orthorhombic W3NbSi4 in Pmm2
functional: PET-OMAD-S (machine-learned potential)
heat of formation: -0.22 eV atom⁻¹

Y2CoAgBi2 in R3m
functional: LDA
remark: doubtful: the gap is so narrow that the bands may be crossed or inverted
computed E_gap: 0.03 eV